Computed values

Compound, Symmetry, System, Method, Result
Zr3AlN, Cmcm, "Pb_Zr (14-fold site), doped with 16.7% lead", DFT-r2SCAN, unit-cell parameter a 3.305 Å; unit cell dimension b 11.60 Å; unit cell dimension c 9.607 Å; average bond length at the dopant site (2 nearest neighbors) 2.672 Å; relative change in mean atomic volume 5.237 %
TaPd2, Immm, "Na_Ta, 1 out of 9", DFT-r2SCAN, unit-cell parameter a 2.933 Å; unit cell dimension b 3.763 Å; unit cell dimension c 8.495 Å; average bond length at the dopant site (12 nearest neighbors) 2.826 Å; relative change in mean atomic volume 0.597 %
ordered Ta0.5Nb0.5WCo4, P3m1, "Fe_Co (site 2 of 4), 1 out of 24", DFT-r2SCAN, unit-cell parameter a 4.757 Å; unit cell dimension c 7.729 Å; average bond length at the dopant site (6 nearest neighbors) 2.388 Å; relative change in mean atomic volume 4.911 %
Hf3Zr3TiN8, R-3m, -, DFT-r2SCAN, unit-cell parameter a 6.339 Å; unit cell dimension c 15.62 Å